1. NiAs-type NiBi, (101̄0) surface, 3.6 Å thick film: LDA E_vac − EF 4.75 eV
2. NbSSe, P substituting for Se in a sheet, 8.33% P: PBEsol (remark: doubtful) E_vac − EF 5.90 eV